First-principles data

r2SCAN+rVV10 run on Cd2Sn2SbP3 in C2, (201) surface finished: surface energy per unit area = 0.70 J m-2